Calculated properties

crystal, space group, functional, result
Sr2CdMoO6, C2/m, r²SCAN, static k value 36.1
ordered BiIn0.5Al0.5Se3, "R3m, no. 160", optB86b-vdW, atomic volume 26.1 Å^3/atom
CaAlSnH, "P3m1, no. 156", r2SCAN+rVV10, atomic volume 20.4 Å^3/atom
K2TiS3, "Cmcm, no. 63", r²SCAN, atomic volume 26.6 Å^3/atom
AcTeBr, "Pmmn, no. 59", r2SCAN with independent particles and HSE06's gap, ε_∞ (IPA) 4.81; V_d 10.0; polarization-dependent absorption edge shift 0.25 eV; maximum theoretical power conversion efficiency (PCE) of a solar absorber layer 500 nm thick 1.6 %; α(589 nm) 0.00 per μm
TiSnSb, "Fddd, no. 70", r²SCAN, magnetic moment 0.00 μB per atom
SrYS2, "Fd-3m, no. 227", "r2SCAN, from the optical spectrum", Drude plasma energy ħω_p 4.17 eV
ZnGa2AsP2H3Se, Pm, the Wannier-Mott model (on r2SCAN's masses and permittivity), a_exc (Wannier-Mott) 31.6 Å; E_b (Wannier-Mott) 0.034 eV
MoAg4Zn5, "P4/mmm, no. 123", r²SCAN, E_form 0.01 eV/atom
Mo2BC, Cmcm, r²SCAN, "current spin polarisation (positive for majority spin) 0.0 %; lowest Drude plasma frequency in any crystal direction 3.14 eV; plasma frequency maximized over polarization directions 5.56 eV; bulk resistivity times mean free path, ρ_0λ 11.3 10⁻¹⁶ Ω m²; ρλ along the best axis 8.8 10⁻¹⁶ Ω m²; highest ρλ among the transport axes 23.7 10⁻¹⁶ Ω m²"
Y3InSb4O16, "P2, no. 3", "a calculation of effective masses (r2SCAN on HSE06's structure, without spin-orbit coupling)", abs(E_v↑ − E_v↓) 0.00 eV
Cd2SbI, "P41212, no. 92", r2SCAN+rVV10, magnetic moment 0.00 μB per atom
Pb(OH)Cl (lead hydroxide chloride), "Pnma, no. 62", "at 0 K, the Pockels tensor", maximum clamped Pockels coefficient r^S 0.00 pm/V; clamped n³r/ε in the optimal direction (ε parallel to the applied field) 0.00 pm/V; largest n³r at constant strain 0.00 pm/V
SrGa2AsH2, "Cm, no. 8", r²SCAN, E_form -0.50 eV/atom
Ti3O, "P6322, no. 182", r²SCAN, mass density 4.87 g cm⁻³; energy relative to competing phases -11 meV/atom; N(E_F) 0.82 per eV per atom
AcI3, Cmcm, DD-r2SCANH with spin-orbit coupling, DD-r²SCANH E_g(min. direct) − E_g(fundamental) 0.39 eV